Calculated properties

[RPBE] Ru substituting for Cu at the Σ5 (310)[001] symmetric tilt grain boundary in fcc Cu, one Ru atom per 0.20 nm² of boundary, pulled along its normal at 0 K with the lateral lattice held, 40-site bicrystal 3.6 Å across at its narrowest with boundaries 12 Å apart, strain counted from the clean bicrystal's length, tension positive: normal stress at 0% strain = 1.2 GPa, normal stress at 3% strain = 5.3 GPa, normal stress at 6% strain = 8.6 GPa, normal stress at 9% strain = 11.3 GPa, normal stress at 12% strain = 13.2 GPa, normal stress at 13.5% strain = 14.1 GPa